Computed values

With r²SCAN, we obtain for cubic Fe₂AlGe (space group Fm3̄m) a ΔEf of 0.04 eV/atom.
Calculations on hexagonal MnGa₂ (space group P6/mmm) with HSE06 yield a ΔEf of -0.02 eV/atom.
With LDA, we obtain for Ti6Al2C (space group Fm-3m) (remark: doubtful) a ΔEf of -0.44 eV/atom.
With PBEsol, we obtain for triclinic SrCuAgSiSSe₃ (space group P1) a ΔEf of -0.77 eV/atom.
With LDA, we obtain for tetragonal PtIr₂CuAl₄ (space group P4mm) (remark: doubtful: it includes the strain energy of another functional's geometry) a ΔEf of -0.78 eV/atom.
Calculations on orthorhombic LaScO₃ (space group Imma) with r²SCAN yield a ΔEf of -3.83 eV/atom.
With SCAN+rVV10, we obtain for monoclinic BiSbSe₃ (space group P2/m) a ΔEf of -0.28 eV/atom.
With r2SCAN+rVV10+SOC, we obtain for tetragonal AuPd₂Zn (space group I4/mmm) a ΔEf of -0.36 eV/atom.
With AM05, we obtain for rhombohedral CdZn₄SeTe₄ (space group R3m) (remark: doubtful: it includes the strain energy of another functional's geometry) a ΔEf of -0.43 eV/atom.
With r²SCAN, we obtain for cubic Ga₄SbP₃ (space group P4̄3m) a ΔEf of -0.39 eV/atom.
Calculations on tetragonal Mg₃Au₂In (space group P4/mmm) with r²SCAN yield a ΔEf of -0.46 eV/atom.
Calculations on Ge11C (space group P3m1) with MACE-MPA-0 (machine-learned potential) yield a ΔEf of 0.22 eV/atom.
Calculations on tetragonal ScPdAg (space group I4mm) with r²SCAN yield a ΔEf of -0.61 eV/atom.
With MACE-MPA-0 (machine-learned potential), we obtain for Ta6VCr2Co3 (space group Immm) a ΔEf of -0.07 eV/atom.
Calculations on tetragonal Hg₃SSe₂ (space group I4̄m2) with r²SCAN yield a ΔEf of -0.24 eV/atom.
With r²SCAN, we obtain for orthorhombic ZrPd₅ (space group Cmmm) a ΔEf of -0.63 eV/atom.
Calculations on rhombohedral CaCsSCl (space group R3m) with r2SCAN+rVV10+SOC yield a ΔEf of -2.27 eV/atom.
Calculations on TaSi3Ge4 (space group Pm) with HSE06 yield a ΔEf of 0.41 eV/atom.
With MACE-MPA-0 (machine-learned potential), we obtain for BaYTe2 (space group R-3m) a ΔEf of -1.56 eV/atom.
Calculations on Hf2CuAl (space group Pmmm) with BEEF-vdW yield a ΔEf of -0.18 eV/atom.
With HSE06, we obtain for hexagonal LaZr₃ (space group P6̄m2) a ΔEf of 0.14 eV/atom.
With LDA, we obtain for tetragonal CuNi₄Zn₅ (space group P4/mmm) (remark: doubtful: it includes the strain energy of another functional's geometry) a ΔEf of -0.24 eV/atom.
With rVV10, we obtain for TaNbSSe3 (space group P3m1) a ΔEf of -0.86 eV/atom.
Calculations on tetragonal MgTi₂Rh₃ (space group P4/mmm) with r2SCAN+rVV10 yield a ΔEf of -0.82 eV/atom.